First-principles data

When MoHf₇ [P4/mmm, no. 123] is calculated with GGA-PBEsol (remark: without LO-TO splitting), the highest Γ-point phonon frequency is 168 cm⁻¹.

When Fe2Pt3Pd2 [C2/m] (spins 120° spiral) is calculated with GGA-PBEsol, the highest spin magnetic moment among all atomic sites is 2.872 Bohr magnetons, the ΔE vs. the FM-start solution is 170.9 meV per Fe atom and the density of states N(E) averaged over approximately E_F ± 0.4 eV is 1.271 states/eV per atom.

We ran SevenNet-l3i5 (machine-learned potential) on AlCu₂ [I4/mmm, no. 139] (in the Ni₂Al lattice) and found that its Voigt–Reuss–Hill shear modulus is 39.28 GPa, its modulus of elasticity (Hill average) is 109.2 GPa, its stiffness matrix element C11 is 198.8 GPa, its stiffness matrix element C12 is 170.5 GPa, its stiffness matrix element C13 is 158.9 GPa and its stiffness matrix element C33 is 161.4 GPa.

When ordered Hf₀.₅Zr₀.₅PtPd₂ [P4/mmm, no. 123] (biaxial ε_∥ = +1.6%, (110) plane) is calculated with vdW-DF3-opt2 (remark: doubtful: the average over energy may be far from the value at the Fermi level itself, and can even change the other way), the density of states N(E) averaged over approximately E_F ± 0.2 eV is 0.301 states/eV per atom.